Computed values

[r2SCAN] AgZn2GaS4 (space group Pmn2_1, orthorhombic), on the lattice of AgCd2GaS4: calculated minimum direct band gap = 1.651 eV